| compound | space group | case | functional | remark | result |
|---|---|---|---|---|---|
| ligand-exchange pathway from RuOF<sub>4</sub> + SiCl<sub>4</sub> to RuOClF<sub>3</sub> + SiCl<sub>3</sub>F in the gas phase | - | - | transition-state theory with Eckart tunneling on ωB97M-V//ωB97X-D3(BJ) | not checked against measurements | log10 of the per-collision reaction probability at 100 °C in the high-pressure limit -13.5; log10 of the per-collision reaction probability at 200 °C in the high-pressure limit -11.8; log10 of the per-collision reaction probability at 300 °C in the high-pressure limit -10.7; log10 of the per-collision reaction probability at 400 °C in the high-pressure limit -9.8 |
| added carbon atom in amorphous Ru<sub>72</sub>B<sub>28</sub> | - | one cell, ground-state site, nearest neighbors Ru at 1.96, 2.02, 2.03, 2.06, 2.26 and 2.37 Å, without ZPE correction | r²SCAN | not checked against measurements; a site's energy may be too low, if the glass itself settled; a most stable site has a host atom moved to another place, and a lower one may have been missed; a learned potential made the glass | solution energy per solute atom at the energetically preferred site, with respect to diamond 0.15 eV |
| zinc-blende GaP | F-43m | O on P's site next to interstitial H, charge 0, C3v symmetry, local vibrational mode: the 2nd highest of 4, shared by the defect's O and H, 2-fold degenerate | r²SCAN | the cell may be too small | harmonic vibrational wavenumber 496 cm^-1; harmonic frequency calculated in the 64-atom host supercell with one k-point 503 cm^-1; harmonic LVM frequency with the defect's ¹⁶O replaced by ¹⁸O 491 cm^-1 |
| aqueous oxidation of the Si-Si bond of SiF3-SiH2BH3⁻ (a cluster model of boron-doped silicon) by H2O2 | - | with 3 extra water molecules treated explicitly, 1 mol L⁻¹ etchant, oxidation via a multistep mechanism | r2SCAN-D4/SMD//B3LYP-D4 | this method missed its lab check | overall free-energy barrier ΔG‡ (25 °C, largest climb from the reactants or any earlier minimum) 47.9 kJ mol⁻¹; log₁₀(k<sub>TST</sub>/s⁻¹) per bond (25 °C, [etchant] = 1 M) 4.4 |
| Pt substituted at the Ta position in non-crystalline TaC | - | sample mean, one value per site | r²SCAN | not checked against measurements; a learned potential made the glass; other atoms move most in some hops; some hops don't start from their lowest state; sites were chosen for an easy hop of the host's atom | barrier to jump into a neighbouring Ta vacancy 0.53 eV |
| Si-O acid-hydrolysis TS2 of the SiO<sub>2</sub> cluster model Si(OH)<sub>3</sub>-OSi(OH)<sub>3</sub> with H<sub>3</sub>O⁺ in water | - | 6 further explicit waters, etchant at 1 mol/L, associative path; at this point: Si-O breaks and 2 H transfers | B3LYP-D4/C-PCM | - | Si(central)–O(leaving) bond length 1.993 Å; magnitude of the unstable-mode frequency 132 cm^-1 |
| gaseous Mo(OH)F5 | - | - | ωB97X-D3(BJ) | - | net dipole moment 3.26 D |
| amorphous In-Ga-Zn-O (In:Ga:Zn = 2:1:3) | - | O atom (bonded to 1 In, 1 Ga and 1 Zn at 1.81 to 2.09 Å), quenched structure 5, no defects | LAK on r2SCAN geometries | such values missed their lab check; a learned potential made the glass | ¹⁷O quadrupole coupling constant (C_Q) 3.89 MHz |
| Ga<sub>2</sub>O<sub>3</sub> in the amorphous state | - | O atom (neighbours Ga at 1.86 Å (which has 4 O), Ga at 1.93 Å (5 O), Ga at 2.02 Å (5 O); 2.68 Å from the defect) at an O vacancy with one H 2.9 Å away (charge 0; as H on metal; the missing O was bonded to 3 Ga; the metals nearest to the vacant site are Ga at 1.4 Å, Ga at 1.8 Å, Ga at 2.6 Å, Ga at 3.4 Å and Ga at 3.5 Å) | HSE06 on r2SCAN geometries | a learned potential made the glass; this form is never the stable one in HSE06 | atomic s spin population ρ<sub>s</sub> in the PAW sphere 0.010 electrons; p-orbital spin population in the atom's PAW sphere 0.113 electrons |
| intermetallic AuAl<sub>2</sub> | Fm-3m | CaF2-type, under pure shear stress on (001) along [110] | r²SCAN | past the first instability in r2SCAN | d(Al–Al) (most elongated Al–Al bond, shear strain γ = 14%) 3.210 Å; d(Al–Al) (most elongated Al–Al bond, shear strain γ = 17.5%) 3.263 Å; d(Al–Al) (most elongated Al–Al bond, shear strain γ = 21%) 3.315 Å; d(Al–Al) (most elongated Al–Al bond, shear strain γ = 22.8%) 3.340 Å; d(Al–Al) (most elongated Al–Al bond, shear strain γ = 24.5%) 3.363 Å; d(Al–Al) (most elongated Al–Al bond, shear strain γ = 26.2%) 3.397 Å |
| α-cristobalite SiO2(101) with 4.9 single silanols per nm² | - | reaction O-WCl4* + H2 → O-WHCl3* + HCl (co-reactant's ligand exchange; following O-H* + WCl5 → O-WCl4* + HCl; the grafted W is bonded to one O and one OH of the surface), 1.63 nm² cell | r2SCAN+rVV10 | - | TS distance between the H and Cl atoms that become bonded 1.45 Å; TS distance between the W and H atoms that become bonded 1.79 Å; R(H-H) in the transition-state geometry, bond broken 1.10 Å; transition-state interatomic distance of the W–Cl bond broken in the reaction 2.71 Å; lower bound on the imaginary frequency of the transition state 152 cm^-1 |
| reaction Cu(acac)2* → Cu(acac)* + acac* on Al-terminated θ-CuAl2(001) precovered with 1.6 acac per nm² | - | 1.83 nm² cell, acac: acetylacetonate | harmonic transition-state theory on r2SCAN+rVV10//rev-vdW-DF2 | the same calculation in rev-vdW-DF2 missed its lab check on clean surfaces' barriers; the surface itself rearranges; the layer rearranges into a higher form than its reference, and a lower one may exist; an adsorbed state may be short-lived; it may split as it lands; the saddle has no imaginary mode on a rigid slab; the saddle is mainly another motion than the bond's breaking; may be too fast, as any rise to the separated fragments isn't counted | log10 of the rate constant of the forward reaction in s⁻¹ at 200 °C 9.9; log10 of the rate constant of the forward reaction in s⁻¹ at 300 °C 10.4; log10 of the rate constant of the forward reaction in s⁻¹ at 400 °C 10.8 |